DFT results

crystal	symmetry	method	formation enthalpy [eV atom⁻¹]
monoclinic RuCuSb6	C2/m, No. 12	r2SCAN+rVV10	-0.07
monoclinic BaSi2TeO8	C2/m, No. 12	r2SCAN	-2.42